Formula & Space group & Functional & Maximum first-shell Si–neighbour separation r$_{max}$ [Å] \\
\hline
magnesium metasilicate & Ibam, orthorhombic & r²SCAN & 1.632 \\